Computed values

With r2SCAN meta-GGA, we obtain for MgSr2Sb2 (No. 36) a Frohlich binding (hole) of 20 meV and a Frohlich binding (electron) of 16 meV. With r2SCAN meta-GGA, we obtain for wolframite-type NbGaO4 a Frohlich binding (hole) of 287 meV and a Frohlich binding (electron) of 196 meV. With r2SCAN meta-GGA, we obtain for breyite (CaSiO3) (P-1) a Frohlich binding (hole) of 518 meV and a Frohlich binding (electron) of 165 meV. Calculations on SnCuLa3Se7 (No. 173) with r2SCAN meta-GGA yield a Frohlich binding (hole) of 36 meV and a Frohlich binding (electron) of 30 meV. With r2SCAN meta-GGA, we obtain for TiHf7O16 (No. 1) a Frohlich binding (hole) of 251 meV and a Frohlich binding (electron) of 627 meV. With r2SCAN meta-GGA, we obtain for ZnSrAsO (No. 164) a Frohlich binding (hole) of 44 meV and a Frohlich binding (electron) of 25 meV. Calculations on α-Ga4GeO8 (No. 12) with r2SCAN meta-GGA yield a Frohlich binding (hole) of 426 meV and a Frohlich binding (electron) of 97 meV. With r2SCAN meta-GGA, we obtain for WSc6O12 (No. 148) a Frohlich binding (hole) of 256 meV and a Frohlich binding (electron) of 493 meV. Calculations on InGeS3 (P-31m) with r2SCAN meta-GGA yield a Frohlich binding (hole) of 56 meV and a Frohlich binding (electron) of 19 meV. Calculations on CaGeO3 wollastonite with r2SCAN meta-GGA yield a Frohlich binding (hole) of 592 meV and a Frohlich binding (electron) of 134 meV. Calculations on CuY3GeSe7 (No. 173) with r2SCAN meta-GGA yield a Frohlich binding (hole) of 32 meV and a Frohlich binding (electron) of 24 meV. With r2SCAN meta-GGA, we obtain for rock salt PbTe (No. 225) a Frohlich binding (hole) of 6 meV and a Frohlich binding (electron) of 7 meV. Calculations on CdCu2GeTeS3 (No. 8) with r2SCAN meta-GGA yield a Frohlich binding (hole) of 13 meV and a Frohlich binding (electron) of 5 meV. Calculations on GeSiO4 (I-4) with r2SCAN meta-GGA yield a Frohlich binding (hole) of 633 meV and a Frohlich binding (electron) of 153 meV. Calculations on AlScCO (No. 186) with r2SCAN meta-GGA yield a Frohlich binding (hole) of 93 meV and a Frohlich binding (electron) of 87 meV. Calculations on AgCsSe4 (No. 19) with r2SCAN meta-GGA yield a Frohlich binding (hole) of 22 meV and a Frohlich binding (electron) of 17 meV.